Computed values

* CrFeP2 (space group P2_1/m, #11): r²SCAN density 5.75 g/cm³, E_compound − E_competing phases 73 meV/atom, cohesive energy (E_coh) 4.17 eV per atom, total density of states (TDOS) at E_F 0.42 per eV per atom
* Tb2Ni2Sn (space group Immm, #71): r²SCAN density 9.28 g/cm³, E_compound − E_competing phases 12 meV/atom, total density of states (TDOS) at E_F 0.59 per eV per atom
* Ca5Pd2Bi (space group I4/mcm, #140): DFT-LDA density 4.90 g/cm³, total density of states (TDOS) at E_F 0.63 per eV per atom
* barium zincate (space group P3_121, #152): r2SCAN+rVV10 density 5.88 g/cm³, E_compound − E_competing phases 7 meV/atom, cohesive energy (E_coh) 4.71 eV per atom
* Ba3Sc4Sn4 (space group I4/mmm): r²SCAN density 4.88 g/cm³, E_compound − E_competing phases 55 meV/atom, cohesive energy (E_coh) 3.91 eV per atom, total density of states (TDOS) at E_F 0.37 per eV per atom
* ThAlGeSi (space group Cmcm, #63): r²SCAN density 7.47 g/cm³, E_compound − E_competing phases 90 meV/atom, cohesive energy (E_coh) 4.95 eV per atom, total density of states (TDOS) at E_F 0.49 per eV per atom
* lutetium tellurate (space group P321, #150): r²SCAN density 8.09 g/cm³, cohesive energy (E_coh) 5.86 eV per atom
* Cs2Mg2(SO4)3 (space group P3, #143): r²SCAN density 3.17 g/cm³, E_compound − E_competing phases 55 meV/atom, cohesive energy (E_coh) 4.54 eV per atom